Simulation summary

DFT (r2SCAN) predicts that cubic CaCeF6 [Fm-3m] has a distance to the next conduction band of 0.24 eV, a hole mass of 7.1 m_e, a hole density of states mass of 43 m_e, an effective density of valence states at 300 K of 7e+21 per cm³ and a distance to the next valence band of 0.00 eV.
DFT (r2SCAN) gives α-V3S a width of hyperbolic range of 0.00 eV and a mean interband ε2 from 800 to 2500 nm of 62.
DFT (r2SCAN) gives BaPd2Si [R-3m] a states at the Fermi level of 0.54 per eV per atom.
DFT (r2SCAN) gives orthorhombic Ca3Rh4Sb4 [Immm] a mean interband ε2 from 800 to 2500 nm of 23.